Calculated properties

r²SCAN on r²SCAN+rVV10 geometries run on bare Co(0001), reacted PhSH (split into C6H5S (on Co) and H (on Co)), coverage 1.19 per nm² (remark: other products may be lower) finished: work function of the adsorbate-covered surface = 3.92 eV
r²SCAN+rVV10 run on clean Pt(111), reaction Mo(C6H6)2 → C12H11Mo* + H* (by C-H scission), 1.07 nm² supercell (remark: this method missed its lab check on barriers; crowded by its periodic images; its electronic state is in doubt; the adsorbed molecule has a nearly broken bond) finished: activation barrier from the adsorbed state = 1.38 eV